Formula & Space group & Theory & Remark & Formation energy [eV per atom] \\
\hline
rhombohedral YNaSeTe & #160 & r²SCAN & - & -1.79 \\
TiCu2 & Cmcm & PET-OMat-S (machine-learned potential) & - & -0.11 \\
rhombohedral ordered Ga0.8Al0.2Sb0.2As0.8 & #160 & DFT-LDA & - & -0.30 \\
tetragonal SnCdAgNaS4 & #82 & HSE & doubtful: it includes the strain energy of another functional's geometry & -0.67 \\
Cu2ZnPbS2Se2 & Fmm2 & r²SCAN+SOC & - & -0.43 \\
triclinic CuC2N2Se2 & #2 & rVV10 & - & 0.32 \\
trigonal Ag2KFrTe2 & #164 & HSE & - & -0.75 \\
trigonal AlGa2Ni3 & #164 & r²SCAN & - & -0.47 \\
hexagonal LiKTe & #187 & GGA-PBEsol & - & -0.99 \\
hexagonal Nb3Ta2C2N3 & #187 & vdW-DF-cx & - & -0.96 \\
LaTiPt2Al & I-4m2 & SCAN & doubtful: it includes the strain energy of another functional's geometry & -1.27 \\
rhombohedral Ti3Te5Se & #146 & vdW-DF-cx & - & -0.80 \\